Calculated properties

Within G0W0@ωB97X-D3(BJ)//ωB97X-D3(BJ), gaseous V(NMe2)3 (name: tris(dimethylamido)vanadium) (remark: not checked against measurements) is found to have a binding energy of occupied level 19 (counted from the highest, with levels of like energy grouped) of 15.8 eV, a binding energy of occupied level 20 (counted from the highest, with levels of like energy grouped) of 19.6 eV, a binding energy of occupied level 21 (counted from the highest, with levels of like energy grouped) of 22.5 eV and a binding energy of occupied level 22 (counted from the highest, with levels of like energy grouped) of 26.8 eV.
gaseous BOCl2 (name: dichlorooxoboron) was studied in G0W0@ωB97X-D3(BJ)//ωB97X-D3(BJ) (remark: not checked against measurements), where its binding energy of occupied level 19 (counted from the highest, with levels of like energy grouped) equals 31.2 eV and its binding energy of occupied level 20 (counted from the highest, with levels of like energy grouped) equals 33.1 eV.
Within G0W0@ωB97X-D3(BJ)//ωB97X-D3(BJ), gaseous Co(CO)(NO)(NMe3) (name: carbonyl(nitrosyl)(trimethylamine)cobalt) (remark: not checked against measurements; spin-contaminated) is found to have a binding energy of occupied level 19 (counted from the highest, with levels of like energy grouped) of 15.0 eV, a binding energy of occupied level 20 (counted from the highest, with levels of like energy grouped) of 15.1 eV, a binding energy of occupied level 21 (counted from the highest, with levels of like energy grouped) of 15.1 eV, a binding energy of occupied level 22 (counted from the highest, with levels of like energy grouped) of 15.2 eV, a binding energy of occupied level 23 (counted from the highest, with levels of like energy grouped) of 15.3 eV and a binding energy of occupied level 24 (counted from the highest, with levels of like energy grouped) of 16.0 eV.
Within G0W0@ωB97X-D3(BJ)//ωB97X-D3(BJ), gaseous V(NMe2)2 (name: bis(dimethylamido)vanadium) (remark: not checked against measurements) is found to have a binding energy of occupied level 19 (counted from the highest, with levels of like energy grouped) of 26.9 eV.